* amorphous InGaZnO4 with 6.9 OH per nm², reaction O-H* + O-Mg(C5H5)* → (O)2Mg* + CpH (later ligand exchange; following O-H* + MgCp2 → O-Mg(C5H5)* + CpH; the grafted Mg is bonded to one O and one OH of the surface), 1.16 nm² cell: r²SCAN+rVV10 (remark: may be largely strain; one patch of a glass that a learned potential made) length of the new Mg-O bond in the product 1.87 Å